DFT results

VB (Pnma), (001) surface, 8.5 Å film; DFT-r2SCAN; specific surface energy 4.24 J m⁻²
SrCaSi4 (I-4m2), (100) surface, 10.8 Å film; DFT-PBEsol; specific surface energy 0.89 J m⁻²
(010) Ag4Al3 surface (Cm, No. 8), film 4.4 angstroms in thickness; r2SCAN+D3(BJ); specific surface energy 1.33 J m⁻²
(11-20) LiCaGaF6 surface (P312, No. 149), film 10.2 angstroms in thickness; r2SCAN+D3(BJ)-ATM+SOC; specific surface energy 0.87 J m⁻²
HfAuN (I4/mmm), (100) surface, 5.8 Å film; DFT-PBEsol; specific surface energy 1.61 J m⁻²
(100) Cu2CdSiS4 surface (I-42m, No. 121), film 13.5 angstroms in thickness; SCAN+rVV10 (remark: doubtful: it includes the strain energy of another functional's geometry); specific surface energy 1.04 J m⁻²
(11-20) MnPtGe surface (P-6m2, No. 187), film 10.6 angstroms in thickness; DFT-r2SCAN; specific surface energy 1.27 J m⁻²
(11-20) Cu3Al4 surface (R3m, No. 160), film 4.1 angstroms in thickness; DFT-PBEsol (remark: doubtful: the cells may differ in a second way, such as a distortion that only some of them made, so their differences needn't come from the stated change); specific surface energy 1.31 J m⁻²
(110) CaZn surface (Pm-3m, No. 221), film 20.4 angstroms in thickness; DFT-HSE06 (remark: doubtful: it includes the strain energy of another functional's geometry); specific surface energy 0.70 J m⁻²
(100) orthorhombic bismuth manganese trioxide surface, film 11.2 angstroms in thickness; DFT-r2SCAN; specific surface energy 0.69 J m⁻²
(100) MgMnP surface (P4/nmm, No. 129), film 9.3 angstroms in thickness; DFT (LDA) (remark: doubtful: it includes the strain energy of another functional's geometry); specific surface energy 1.77 J m⁻²
(110) WCo2Al surface (P4/mmm, No. 123), film 5.7 angstroms in thickness; MACE-MPA-0 (machine-learned potential); specific surface energy 2.51 J m⁻²
(11-20) Cd2HgZn2Se5 surface (R3m, No. 160), film 6.3 angstroms in thickness; HISS (remark: doubtful: it includes the strain energy of another functional's geometry); specific surface energy 0.34 J m⁻²
Y2S3 (Pnma), (010) surface, 3.8 Å film; DFT-HSE06; specific surface energy 0.45 J m⁻²
(100) CsAgS3 surface (C2/c, No. 15), film 11.2 angstroms in thickness; DFT-PBEsol; specific surface energy 0.47 J m⁻²
(100) NaO2Cl surface (C2/c, No. 15), film 11.6 angstroms in thickness; HISS (remark: doubtful: it includes the strain energy of another functional's geometry); specific surface energy 0.15 J m⁻²